GeSi3 (P-4m2), Li on Si's site, an ordered alloy, on the 2g site with 2 Si + 2 Ge neighbours at a mean 2.38 Å
functional: DFT (r2SCAN)
nearest-neighbour Li–Si distance, charge state 0: 2.36 angstrom
off-center displacement of Li (charge state 0): 0.48 angstrom
nearest-neighbour Li–Si distance, charge state -2: 2.36 angstrom
off-center displacement of Li (charge state -2): 0.07 angstrom

zinc-blende Ge₀.₅Si₀.₅ (#216), Li-for-Ge substitution
functional: DD-RSH-CAM
nearest-neighbour Li–Si distance, charge state +1: 2.40 angstrom
off-center displacement of Li (charge state +1): 0.91 angstrom
nearest-neighbour Li–Ge distance, charge state -1: 2.52 angstrom
off-center displacement of Li (charge state -1): 2.24 angstrom
nearest-neighbour Li–Ge distance, charge state -2: 2.53 angstrom
off-center displacement of Li (charge state -2): 2.22 angstrom